As₃B₃N₈ in Pm, monoclinic by DFT-PBE => a-axis length 7.231 Å, unit-cell parameter b 2.812 Å, c lattice constant 7.688 Å, ρ 4.366 g/cm³, mean nearest-neighbour (NN) spacing 1.655 Å, interaxial angle β in the conventional cell 116.1 degrees
zinc-blende InP in F-43m by DFT-PBE => a-axis length 5.954 Å, ρ 4.587 g/cm³, mean nearest-neighbour (NN) spacing 2.578 Å, minimum distance from P to its nearest neighbors 2.578 Å, distance from phosphorus to the furthest atom in its first coordination sphere 2.578 Å [experimental value: a = 5.869 Å (cubic), density 4.79 g/cm³ (cubic)]
Cd₂Cl₃P₃Ti₂ in C2/m, monoclinic, pressurized to 4.5 GPa by PBE+D3(BJ) => a-axis length 16.39 Å, unit-cell parameter b 3.491 Å, c lattice constant 6.538 Å, ρ 4.656 g/cm³, mean nearest-neighbour (NN) spacing 2.458 Å, minimum distance from P to its nearest neighbors 2.359 Å
YSc2InN4 in I-4m2, +0.8% uniaxial strain along [110] by DFT-PBEsol => a-axis length 4.644 Å, c lattice constant 9.220 Å, ρ 5.840 g/cm³, mean nearest-neighbour (NN) spacing 2.240 Å, minimum distance from Y to its nearest neighbors 2.324 Å, distance from yttrium to the furthest atom in its first coordination sphere 2.384 Å